Pb2HgSn3S6 [C2/m] by SevenNet-l3i5 (machine-learned potential) → bulk elastic modulus 21 GPa
Ti4MoWC4 [Pm] by SevenNet-l3i5 (machine-learned potential) → bulk elastic modulus 217 GPa
rhombohedral TiTa4 [R-3m] by DFT (PBEsol) → bulk elastic modulus 188 GPa
tetragonal B2CSe [I-42d] by DFT (PBEsol) → bulk elastic modulus 200 GPa
tetragonal Ca4SbTe2Cl [I4/mmm] by DFT (PBEsol) → bulk elastic modulus 37 GPa
monoclinic AlSbSe3 [C2/m] by r2SCAN+D3(BJ) → bulk elastic modulus 21 GPa
orthorhombic ordered In1.5Ga0.5NAs [Amm2] by DFT (PBEsol) → bulk elastic modulus 86 GPa
cubic SrCa3Rh [Pm-3m] by BEEF-vdW → bulk elastic modulus 25 GPa